DFT results

When one impact of a neutral 25 eV Xe atom on half-monolayer O on Mo(110), (2×1) structure with O in threefold-coordinated hollow sites (incident along the normal, aimed at a point 0.1 Å from the highest Mo atom, on a line that passes 1.77 Å from O 1.1 Å above the top and 1.78 Å from O 1.1 Å above the top, slab at 0 K, depths below the host's highest atom, negative above it) is calculated with r2SCAN molecular dynamics (remark: one trajectory, not a mean), the substrate kinetic energy Ek at 486.2 fs is 5.95 eV and the substrate kinetic energy Ek at 654.2 fs is 5.33 eV.